Simulation summary

Formula	Space group	Functional	Longitudinal sound speed of a polycrystal [km/s]	Shear sound speed of a polycrystal [km/s]	Debye temperature from the elastic constants [K]
B₃La₃N	P1̄, No. 2	PBEsol, from the elastic constants	4.69	2.72	334